Q: What does ωB97M-V//ωB97X-D3(BJ) give for gaseous Re(HCOO)Cl4 (remark: the singlet is spin-contaminated, so the true gap may be twice this; strong spin-orbit coupling is left out)?
A: The energy of the singlet relative to the triplet is 30.6 kJ/mol.

Q: What does r²SCAN-D4//ωB97X-D3(BJ) give for gaseous Pt(HCOO)F5 (remark: the singlet is spin-contaminated, so the true gap may be twice this; strong spin-orbit coupling is left out)?
A: The energy of the singlet relative to the triplet is 13.5 kJ/mol.

Task: estimate the r²SCAN-D4//ωB97X-D3(BJ) result for gaseous Ni(SiH3)(dmap) (dmap: 1-dimethylamino-2-propoxide) (remark: the singlet is spin-contaminated, so the true gap may be twice this).
Answer: energy of the singlet relative to the triplet 32.9 kJ/mol

Q: What does PBE0-D3(BJ)//ωB97X-D3(BJ) give for gaseous Mo(HCOO)I3 (remark: the singlet is spin-contaminated, so the true gap may be twice this)?
A: The energy of the singlet relative to the triplet is 35.1 kJ/mol.

Task: estimate the PW6B95-D3(BJ)//ωB97X-D3(BJ) result for gaseous Ni(acac)I (acac: acetylacetonate) (remark: the singlet is spin-contaminated, so the true gap may be twice this).
Answer: energy of the singlet relative to the triplet 33.3 kJ/mol

Q: What does PBE0-D3(BJ)//ωB97X-D3(BJ) give for gaseous MoH3Cl (remark: the singlet is spin-contaminated, so the true gap may be twice this)?
A: The energy of the singlet relative to the triplet is 44.8 kJ/mol.

Task: estimate the ωB97M-V//PBE0-D3(BJ) result for gaseous IrCl3.
Answer: energy of the singlet relative to the triplet 21.8 kJ/mol